compound	functional	remark	separation between the metal and substrate slabs [angstrom]
Rh(111) coating on orthorhombic perovskite-structured SrSnO3(001)	r2SCAN+rVV10	the interface didn't stay intact	1.45
Nb(110) coating on YB-terminated aluminium diboride-structured YB2(11−21)	r2SCAN+rVV10	-	1.73
Rh(001) coating on β-NaFeO2-structured MgSiN2(010)	r2SCAN+rVV10	-	1.67
Cu(001) coating on ZrO2(001) (tetragonal zirconia type)	r2SCAN+rVV10	-	1.79
Cu(111) on LiTaO3(10−10) (lithium niobate structure)	r2SCAN+rVV10	-	1.93
Tl(0001) coating on orthorhombic perovskite-structured LaGaO3(100)	r2SCAN+rVV10	-	2.41
TiN(001) coating on ζ-Fe2N-structured Mo2C(101)	r2SCAN+rVV10	-	1.93
Ni(111) coating on scheelite-structured SrMoO4(001)	r2SCAN+rVV10	-	1.66
V(110) coating on Al2O3(100) (β-gallia type)	r2SCAN+rVV10	-	2.27
Pt(111) coating on γ-LiAlO2-structured LiAlO2(100)	r2SCAN+rVV10	-	2.29
Cr(110) coating on B-type pentoxide-structured Ta2O5(111)	r2SCAN+rVV10	-	1.43
Nb(110) coating on litharge-structured PbO(001)	r2SCAN+rVV10	-	2.80